{"compound": "CdCrRh₄Ga₂", "space_group": "P4/mmm, No. 123", "method": "r2SCAN", "volume [Å³ per atom]": 14}
{"compound": "HfWS₃Se", "space_group": "R3m, No. 160", "method": "LDA", "remark": "doubtful: it includes the strain energy of another functional's geometry", "formation energy [eV per atom]": -1.1}
{"compound": "Ga₄SnSb₂Te", "space_group": "Fmm2, No. 42", "system": "I-42m site ordering", "method": "r2SCAN", "volume [Å³ per atom]": 29}
{"compound": "C₇H₄Br₂Se", "space_group": "P2₁/m, No. 11", "method": "PBEsol+D3(BJ)", "calculated band gap [eV]": 0.9}